{"formula": "trigonal AlCu2InO4(11-20) surface", "sg": "P-3m1, no. 164", "case": "4.7 Å film", "xc": "HSEsol", "calculated band gap [eV]": 1.47}
{"formula": "monoclinic Ge5Si", "sg": "Cm, no. 8", "case": "neutral Si-on-Ge antisite (Si_Ge) (site 3 of 5), under +1.5% of biaxial strain in the (11-20) plane ({110} on the underlying cubic axes), 24-atom cell, Ge-rich", "xc": "PBE", "formation energy [eV]": -0.07}